Calculated properties

formula & case & method & remark & largest change in Mg-C bond length on adsorption [angstrom] & maximum adsorption-induced C–C bond length change [angstrom] & largest change in C-H bond length on adsorption [angstrom] \\
\hline
MgCp2 adsorbed on bare β-Ga2O3(010) & intact molecule, surface coverage 0.73 nm^-2 & r²SCAN+rVV10 & partly dissociated, with a bond stretched by over 18%; the surface is metastable, as it has a lower form; a bond of the surface opens & 1.710 & 0.075 & 0.015 \\